Q: What does PBE give for NaBaZrBiO6 (P4/nmm) (-1.5% uniaxial strain along [110], other dimensions held) (remark: doubtful)?
A: The hole mass (harmonic mean over directions) is 1.454 m_e.

Task: estimate the r²SCAN result for Ge1 O8 Si2 Sn1 (Pm, no. 6) (uniaxially strained by +1.6% along [001]).
Answer: lattice constant a 4.322 Å, lattice constant b 2.854 Å, lattice constant c 9.004 Å, density 5.614 g/cm³, mean distance to the nearest neighbour 1.835 Å and shortest distance from Sn to its first shell of neighbours 1.988 Å

Q: What does PBEsol give for HfTi3O8 (C222) (-3% biaxial strain in the (100) plane)?
A: The longest distance from O to its first shell of neighbours is 2.078 Å and the strain normal to the (100) plane is 3.439 %.

Task: estimate the PBE result for Ba1 Bi2 Pd2 (P4/mmm, no. 123).
Answer: volume 29.2 Å³ per atom